Within PBE0-D3(BJ)/SMD//B3LYP-D4, the Si-O bond-breaking step for hydridosilsesquioxane (cluster model SiH2(OSiH3)-OSiH3) reacting with the HF/H3O⁺ pair in water (3 additional explicit water molecules, 1 M preassociated etchant, associative pathway) (remark: this method missed its lab check; in ωB97M-V/SMD it lies below a neighboring minimum, so is no barrier from that side) is found to have a relative Gibbs energy of TS2 (2 H transfers, 25 °C, separated reactants = 0) of 57.5 kJ/mol.